Within rev-vdW-DF2, the reaction MoH2Cp2* → MoH2(Cp)* + (Cp)* on Si-terminated tetragonal MoSi2(112) precovered with 7.3 H per nm² (simulation cell of 1.65 nm² in the surface plane) (remark: this method missed its lab check on clean surfaces' barriers; the surface itself rearranges; the layer rearranges into a higher form than its reference, and a lower one may exist; DFT didn't follow the whole path; the clean surface's value is doubtful) is found to have a coverage-induced shift of the transition-state energy from its clean-surface value, both relative to the gas phase of 1.00 eV.

the reaction Co(tmeda)Cl2* → Co(CH3N(CH2)CH2CH2N(CH3)CH3)Cl2* + H* on Si-terminated CoSi2(111) precovered with 6.1 Co per nm² (1.49 nm² cell, tmeda: tetramethylethylenediamine) was studied in optB88-vdW//rev-vdW-DF2 (remark: the same calculation in rev-vdW-DF2 missed its lab check on clean surfaces' barriers; the barrier may be too high, as the path starts above the reactants' lowest state; the clean surface was searched harder than the layer; the clean surface's value is doubtful; it binds differently on the clean surface), where its coverage-induced shift of the transition-state energy from its clean-surface value, both relative to the gas phase equals -0.67 eV.

the elementary step CH3OH* → CH3* + OH* over Rh(111) in the presence of 3.0 preadsorbed CH2CHCH2 species per nm² (simulation cell of 1.01 nm² in the surface plane) was studied in optB88-vdW//rev-vdW-DF2 (remark: the same calculation in rev-vdW-DF2 missed its lab check on clean surfaces' barriers; a lower path, on which other bonds change too, may exist; it binds differently on the clean surface), where its coverage-induced shift of the transition-state energy from its clean-surface value, both relative to the gas phase equals 0.28 eV.

Within RPBE//rev-vdW-DF2, N2H4* dissociation to NH2NH* and H* on Ru(0001) with 1.9 preadsorbed methylcyclopentadienyl groups per nm² (simulation cell of 1.59 nm² in the surface plane) (remark: the clean surface's cell may differ in width) is found to have a coverage-induced shift of the transition-state energy from its clean-surface value, both relative to the gas phase of 0.42 eV.

the reaction Ir(MeCp)(cod)* → Ir(cod)* + (MeCp)* on Ir(211) precovered with 1.1 (MeCp) per nm² (1.82 nm² cell, cod: 1,5-cyclooctadiene) was studied in optB88-vdW//rev-vdW-DF2 (remark: the same calculation in rev-vdW-DF2 missed its lab check on clean surfaces' barriers; it binds differently on the clean surface), where its coverage-induced shift of the transition-state energy from its clean-surface value, both relative to the gas phase equals 0.48 eV.

Within r²SCAN+rVV10//rev-vdW-DF2, the reaction HCl* → Cl* + H* on Ni-terminated δ-Ni2Si(100) (axes b < a < c) precovered with 2.9 PF3 per nm² (simulation cell of 1.05 nm² in the surface plane) (remark: the same calculation in rev-vdW-DF2 missed its lab check on clean surfaces' barriers; the clean surface's value is doubtful) is found to have a coverage-induced shift of the transition-state energy from its clean-surface value, both relative to the gas phase of -0.03 eV.

Within rev-vdW-DF2, the reaction Mo((CH3)3CN)2(N(CH3)2)2* → Mo((CH3)3CN)(N(CH3)2)2* + (CH3)3CN* on Mo(321) precovered with 3.0 N(CH3)2 per nm² (1.67 nm² cell) (remark: this method missed its lab check on clean surfaces' barriers; the saddle has no imaginary mode on a rigid slab; it binds differently on the clean surface; the clean surface's value is doubtful) is found to have a coverage-induced shift of the transition-state energy from its clean-surface value, both relative to the gas phase of 5.13 eV.

Within RPBE//rev-vdW-DF2, the reaction Ni(Me-amd)2* → Ni(CH3NC(CH3)NCH2)(Me-amd)* + H* on Ni/Si-terminated NiSi(111) precovered with 2.6 Si per nm² (1.54 nm² cell, Me-amd: N,N'-dimethylacetamidinate) (remark: the saddle has no imaginary mode on a rigid slab; DFT didn't follow the whole path; it binds differently on the clean surface) is found to have a coverage-induced shift of the transition-state energy from its clean-surface value, both relative to the gas phase of 1.88 eV.

Within optB88-vdW//rev-vdW-DF2, Ti(C6H6)2* → Ti(C6H6)* + C6H6* on silicon-terminated C54-TiSi2(111) with 7.7 preadsorbed CH3/nm² (simulation cell of 1.82 nm² in the surface plane) (remark: the same calculation in rev-vdW-DF2 missed its lab check on clean surfaces' barriers; the surface itself rearranges; it binds differently on the clean surface; the clean surface's value is doubtful) is found to have a coverage-induced shift of the transition-state energy from its clean-surface value, both relative to the gas phase of 1.49 eV.

the reaction CoCp(CO)2* → CoCp(CO)* + CO* on Co/Si-terminated CoSi(100) precovered with 6.4 Cl per nm² (1.56 nm² cell) was studied in rev-vdW-DF2 (remark: this method missed its lab check on clean surfaces' barriers; the barrier may be too high, as the path starts above the reactants' lowest state), where its coverage-induced shift of the transition-state energy from its clean-surface value, both relative to the gas phase equals 1.62 eV.

Within r²SCAN+rVV10//rev-vdW-DF2, the elementary step TaBr5* → TaBr4* + Br* on the Si termination of TaSi2(10-12) at 13.8 nm⁻² H precoverage (simulation cell of 1.53 nm² in the surface plane) (remark: the same calculation in rev-vdW-DF2 missed its lab check on clean surfaces' barriers; it binds differently on the clean surface) is found to have a coverage-induced shift of the transition-state energy from its clean-surface value, both relative to the gas phase of 1.55 eV.

Within r²SCAN+rVV10//rev-vdW-DF2, the reaction Ru(dmbd)(CO)3* → Ru(CH3C(CH2)C(CH2)CH2)(CO)3* + H* on Al-terminated RuAl(100) precovered with 1.9 CH3CH(CH2)CH3 per nm² (1.61 nm² cell, dmbd: 2,3-dimethylbutadiene) (remark: the same calculation in rev-vdW-DF2 missed its lab check on clean surfaces' barriers; DFT didn't follow the whole path; it binds differently on the clean surface) is found to have a coverage-induced shift of the transition-state energy from its clean-surface value, both relative to the gas phase of 0.26 eV.